MgZnSi$_2$O$_6$ [R3] was studied in DFT-r2SCAN, where its hole effective mass (harmonic mean over directions) equals 2.063 m_0.
Within DFT-PBE, Cd4P6ICl [C2] (+1.6% biaxial strain in the (010) plane, other dimensions held) is found to have a hole effective mass (harmonic mean over directions) of 0.546 m_0, a strain energy E$_s$ of 3.011 meV atom⁻¹ and an average in-plane stress (tensile positive) of 1.438 GPa.
2H-WSSe (under biaxial strain of +2% in the (0001) plane, other dimensions fixed) was studied in PBE+D3(BJ), where its hole effective mass (harmonic mean over directions) equals 0.660 m_0, its strain energy E$_s$ equals 12.03 meV atom⁻¹ and its average in-plane stress (tensile positive) equals 4.986 GPa.
Within DFT-PBE, Mg2Zn3S4Se [R3m] (+3% uniaxial strain along [11-20]) is found to have a hole effective mass (harmonic mean over directions) of 0.624 m_0, a strain energy E$_s$ of 3.905 meV atom⁻¹ and a uniaxial stress σ (positive in tension) of 1.944 GPa.
alpha-Bi2O3 [P21/c] (+3% biaxial strain in the (010) plane) was studied in DFT-PBEsol, where its hole effective mass (harmonic mean over directions) equals 1.200 m_0, its strain energy E$_s$ equals 11.40 meV atom⁻¹ and its average in-plane stress (tensile positive) equals 3.780 GPa.
Within DFT-PBE, Cd$_2$MnZnSe$_4$ [Cm] is found to have a hole effective mass (harmonic mean over directions) of 0.143 m_0 and a largest atomic spin magnetic moment of 4.291 μB.
InSc$_4$AlSb$_6$ [Cm] was studied in DFT-PBE, where its hole effective mass (harmonic mean over directions) equals 0.801 m_0.
Sn4S5Se3 [Cm] (-1.6% biaxial strain in the (001) plane) was studied in DFT-PBEsol (remark: doubtful), where its hole effective mass (harmonic mean over directions) equals 0.680 m_0.
A sheet of Sn3Ge5S4Se4 (+2% biaxial strain in its plane) was studied in DFT (LDA), where its hole effective mass (harmonic mean over directions) equals 0.264 m_0.
Sn$_3$CdO$_4$ [P4mm] was studied in DFT (LDA), where its hole effective mass (harmonic mean over directions) equals 0.950 m_0.
ZrO2 [P42/nmc] (at 8 GPa) was studied in rSCAN (remark: doubtful), where its hole effective mass (harmonic mean over directions) equals 1.083 m_0.
YIn$_2$N$_3$ [C2/c] (-1.5% (001) biaxial strain) was studied in DFT-PBEsol (remark: doubtful), where its hole effective mass (harmonic mean over directions) equals 0.614 m_0.
Sc$_2$InAlN$_4$ [Cm] (at 10 GPa) was studied in DFT-PBE, where its hole effective mass (harmonic mean over directions) equals 0.533 m_0.
Within DFT-PBEsol, Sc2GeSiO7 [Cm] (-0.8% biaxial strain in the (001) plane) (remark: doubtful) is found to have a hole effective mass (harmonic mean over directions) of 3.077 m_0.
Within DFT (LDA), arsenic selenide [C2/m] (uniaxially strained by -2% along [001]) (remark: doubtful: the k-points may have missed a band edge, or a crossing of bands) is found to have a hole effective mass (harmonic mean over directions) of 0.190 m_0.
Within DFT-PBEsol, Ge$_6$STe$_5$ [P1] (+1.5% (001) biaxial strain) (remark: doubtful: the gap is so narrow that the bands may be inverted) is found to have a hole effective mass (harmonic mean over directions) of 0.175 m_0.
NaLi$_7$O$_4$ [Cm] (under biaxial strain of +1% in the (010) plane, other dimensions fixed) was studied in DFT-PBEsol (remark: doubtful), where its hole effective mass (harmonic mean over directions) equals 2.373 m_0.
dipotassium tungstate [C2/m] (under biaxial strain of +1.6% in the (001) plane, other dimensions fixed) was studied in DFT-PBEsol, where its hole effective mass (harmonic mean over directions) equals 3.286 m_0, its strain energy E$_s$ equals 1.926 meV atom⁻¹ and its average in-plane stress (tensile positive) equals 1.015 GPa.
Pb$_2$ZrHfO$_6$ [Pmm2] was studied in DFT-PBE (remark: doubtful), where its hole effective mass (harmonic mean over directions) equals 0.611 m_0.
B$_2$NP [Pmm2] (at 1.5 GPa) was studied in PBE+D3(BJ) (remark: doubtful: the gap is so narrow that the bands may be inverted), where its hole effective mass (harmonic mean over directions) equals 0.376 m_0.
Within DFT-PBEsol, InGaAlN$_3$ [Cm] (under biaxial strain of +3% in the (001) plane, other dimensions fixed) is found to have a hole effective mass (harmonic mean over directions) of 0.376 m_0, a strain energy E$_s$ of 25.19 meV atom⁻¹ and an average in-plane stress (tensile positive) of 10.40 GPa.
Within DFT-PBE, Sr$_3$HfZr$_2$O$_9$ [Cmmm] (remark: doubtful) is found to have a hole effective mass (harmonic mean over directions) of 1.259 m_0.
Within DFT (LDA), In$_2$GaAlS$_6$ [Cm] is found to have a hole effective mass (harmonic mean over directions) of 0.962 m_0.
Within DFT-PBE, zinc-blende AlP [F-43m] (+1.6% biaxial strain in the (111) plane, other dimensions held) is found to have a hole effective mass (harmonic mean over directions) of 0.344 m_0, a strain energy E$_s$ of 6.498 meV atom⁻¹ and an average in-plane stress (tensile positive) of 3.078 GPa.